Computed values

With r2SCAN, we obtain for Au₂NbTa₂ in I4/mmm, tetragonal a product of resistivity and electron mean free path along the least favourable axis of 18.8 ×10⁻¹⁶ Ω m².
Calculations on AuFe₂Pd₈ in Immm, orthorhombic with r2SCAN yield a product of resistivity and electron mean free path along the least favourable axis of 19.0 ×10⁻¹⁶ Ω m² and a current spin polarization of 45 %.
Calculations on ordered HfVGe₀.₅Si₀.₅ in P4mm, tetragonal with r2SCAN yield a product of resistivity and electron mean free path along the least favourable axis of 29.7 ×10⁻¹⁶ Ω m².
Calculations on CaAg5Zn2 in Immm with r2SCAN yield a product of resistivity and electron mean free path along the least favourable axis of 14.7 ×10⁻¹⁶ Ω m².